Simulation summary

a-InGaZnO₄ obtained at a quenching rate of 270 K ps⁻¹, Ga atom (neighbours O at 1.83, 1.87, 1.89 and 1.91 Å; nearest metal In at 2.79 Å; 3.52 Å from the defect) at interstitial H (charge +1; as a hydroxyl; nearest metals In at 2.7 Å, Zn at 2.8 Å, In at 2.8 Å, In at 3.1 Å and In at 3.1 Å) by r2SCAN meta-GGA (remark: not checked against measurements; a learned potential made the glass; includes a lasting rearrangement of the glass; without the cell's charged background, about 0.2 eV higher per unit of positive charge; with the core hole its sign may differ) -> initial-state Ga 1s core-level binding energy shift relative to the Ga average in the defect-free film 0.62 eV, initial-state Ga 1s core-level binding energy shift relative to the same atom in the defect-free structure 0.55 eV